| Crystal | Space group | Case | Theory | net atomic charge of Mn from Bader analysis, lowest-energy state [e] | Mn magnetic moment in the lowest-energy configuration [μ_B] | Relaxation volume in the lowest-energy state [Å³] | Shortest Mn-Al distance in the lowest-energy state [Å] | Shortest Mn-Sc distance in the lowest-energy state [Å] |
|---|---|---|---|---|---|---|---|---|
| ScAl | Pm-3m, no. 221 | vacancy-mediated migration of Mn, on Sc's site, paired with a vacancy of Sc | r2SCAN | -0.30 | 3.69 | -19.0 | 2.73 | 3.31 |